## lanthanum nitride (P63/mmc)
DFT-r2SCAN results
heat of formation: -1.5 eV per atom
expt.: LaN (NaCl type, Fm-3m): formation enthalpy -72 kcal/mol

## Al2W3N6 (P63/mcm)
DFT-r2SCAN results
modulus of elasticity in shear: 216 GPa
Young modulus: 523 GPa